Calculated properties

GaN, Pt_i defect, net spin 0 μB at charge +2 and 1 μB at charge +1
functional: r²SCAN
mass-weighted displacement ΔQ between the charge states (+2/+1): 9.59 amu^½ Å
largest displacement of an atom between the charge states (+2/+1): 0.50 Å

N on O's site in amorphous In-Ga-Zn oxide (In:Ga:Zn = 3:2:1), at an O site originally bonded to Ga at 2.00 Å, In at 2.15 Å, In at 2.17 Å, In at 2.23 Å
functional: HSE
remark: a learned potential made the glass; not checked against measurements, and a related check on crystals missed; the RPA puts such levels lower in energy; one site in one model
transition level below conduction band (+1/-1): 0.77 eV

the aqueous cleavage of the Zr-O bond of Zr(OH)3-OSi(OH)3 (a cluster model of a silicate of Zr) by F⁻, 3 further explicit waters, etchant at 1 mol/L, a path on which the metal first binds the new group
functional: ωB97M-V/C-PCM//B3LYP-D4
remark: this method missed its lab check; includes the metal's uptake of water; the metal may hold too few waters; forms with a further bridge, which can be much lower, were left out
Gibbs energy of the reactant complex relative to the separated reactants (25 °C): -70.8 kJ/mol
Gibbs energy of the first transition state relative to the separated reactants (Zr-F forms, 25 °C): -19.8 kJ/mol
Gibbs energy of the first intermediate relative to the separated reactants (with the bond whole and a new group other than water on the metal, 25 °C): -97.7 kJ/mol
Gibbs energy of the second transition state relative to the separated reactants (2 H transfers, 25 °C): -57.7 kJ/mol
Gibbs energy of the second intermediate relative to the separated reactants (with the bond whole and a new group other than water on the metal, 25 °C): -71.7 kJ/mol
Gibbs energy of the third transition state relative to the separated reactants (Zr-O breaks, 25 °C): -42.3 kJ/mol

CH3CH2CH2CH3 adsorbed on Si-terminated HfSi(210) (axes b < c < a)
functional: detailed balance with unit sticking on optB88-vdW//rev-vdW-DF2
remark: the same calculation in rev-vdW-DF2 missed its lab check on binding energies
log10 of the desorption rate constant in s⁻¹ (200 °C): 9.9
log10 of the desorption rate constant in s⁻¹ (300 °C): 10.9
log10 of the desorption rate constant in s⁻¹ (400 °C): 11.5

O interstitial in amorphous In-Zn-O (In:Zn = 1:1), mean over sites
functional: r²SCAN
remark: a learned potential made the glass; not checked against measurements, and a related check on crystals missed; the RPA puts such levels lower in energy
transition level below conduction band (0/-2): 0.44 eV

gas-phase dissociative ionization e⁻ + Zr(NH2)3(NMe2) → Zr(NH2)2(NMe2) + NH2⁺ + 2 e⁻
functional: PBE0-D3(BJ)//ωB97X-D3(BJ)
remark: not checked against measurements
thermochemical threshold energy at 0 K: 15.17 eV

intermediate complex in the ligand exchange ZrCl4 + Al(C2H5)3 → Zr(C2H5)Cl3 + Al(C2H5)2Cl in the gas phase, singlet, with both the old and the new bonds
functional: ωB97X-D3(BJ)
Zr-Cl distance (bond that the reaction breaks): 2.62 Å
Zr-Cl Mayer bond order (bond that the reaction breaks): 0.51
Al-C distance (bond that the reaction breaks): 2.02 Å
Al-C Mayer bond order (bond that the reaction breaks): 0.71
Zr-C distance (bond that the reaction forms): 2.57 Å
Zr-C Mayer bond order (bond that the reaction forms): 0.41

monoclinic HfO2(001) on amorphous SiO2, O atom (bonded to 1 Si at 1.63 Å and 1 Hf at 1.99 Å with an angle of 103°; 2.2 Å from the defect's centre; 0.5 Å into the amorphous SiO2 from the interface) at interstitial H (charge -1; 1.3 Å into the amorphous SiO2 from the interface) in a stack
functional: PBEsol ΔSCF on HSE06 geometries
remark: atoms' shifts narrowly missed their lab check; one small model of the interface; not converged with the cell's size
core-level O 1s binding-energy shift (relative to the same atom without the defect): -2.97 eV
initial-state part of the O 1s shift (relative to the same atom without the defect): -2.64 eV

H interstitial in amorphous InGaZnO4 (cooling rate 270 K/ps), charge -1, with H bonded to Zn at 1.55 Å, and 2.62 Å from the nearest O
functional: r²SCAN
remark: a learned potential made the glass; this method's wavenumbers just missed their lab check
highest harmonic wavenumber of H: 1752 cm-1
Bader charge of H: -0.40 e

bixbyite In2O3 (Ia-3), V_O defect, charge +1, spin 1/2, about C1 symmetry, nucleus: In with 5 O at 2.08 to 2.19 Å, with the most spin
functional: DD-PBE0 on HSE06 geometries
remark: probably depends on the cell's size
quadrupole coupling eQVzz/h of ¹¹⁵In: -184 MHz
net spin on the atom (in its Voronoi cell): 0.116 electrons

BAs (F-43m), extrinsic stacking fault (ESF) on (111)
functional: LDA on r2SCAN geometries
step in an electron's potential energy across the fault (going towards the cation face): -0.057 eV

otherwise H-covered 4H-SiC(0001), reaction H(g) + F* → HF(g) (abstraction by a radical) at a surface Si atom, a neighbouring Si bears H, 0.98 nm² cell
functional: transition-state theory on HSE06-D3(BJ)//r2SCAN+rVV10
remark: r2SCAN+rVV10 missed its lab check on barriers
log10 of the rate of crossing the barrier in s⁻¹ (from the gas at 1 Torr, per free site, 1100 °C): 0.4
log10 of the rate of crossing the barrier in s⁻¹ (from the gas at 1 Torr, per free site, 1350 °C): 1.2
log10 of the rate of crossing the barrier in s⁻¹ (from the gas at 1 Torr, per free site, 1600 °C): 1.9